Calculated properties

Q: What does the study of a defect in HSE06 (with r2SCAN's lattice and size correction) give for Tc on Mo's site in Sc2Mo3O12 [R-3c]?
A: The dopant donor level below the CBM (HSE06) is 1.99 eV, the defect acceptor ionization energy EA − EV calculated with HSE06 is 4.12 eV and the HSE06-calculated depth ΔE of the deepest defect level from the closer of Ec and Ev is 1.99 eV.

Q: What does r²SCAN give for a (101) slab of Zr₂Sc₂N₃ [C2/m]?
A: The E_vac − EF is 2.95 eV.

Task: estimate the r2SCAN+rVV10 result for a (0001) slab of GeSb₄Te₄ [P3̄m1].
Answer: specific surface energy 0.20 J/m^2

Task: estimate the HSE06 result for SnCdAg₂Te₂Se₂ [Fmm2].
Answer: computed smallest valence-to-conduction band separation at the same k-point 0.41 eV and computed SOC-corrected band gap 0.32 eV

Task: estimate the r²SCAN result for Sc2C [R-3m].
Answer: G-modulus 49 GPa and Young's modulus 123 GPa

Q: What does derived from HSE06, and from the study of self-trapping (r2SCAN+rVV10, with the carrier's self-interaction removed), with any spin-orbit correction give for Te16O33 [P1]?
A: The computed Eg (incl. any SOC shift) − STH level depth is 1.61 eV.

Q: What does r2SCAN+rVV10 give for Ga₃RbF₈ [P4/nmm]?
A: The magnetization M is 0.00 μB per atom.

Q: What does r²SCAN give for ReScCu₄Cs₂Te₄Se₄ [C2]?
A: The bulk modulus B0 is 17 GPa.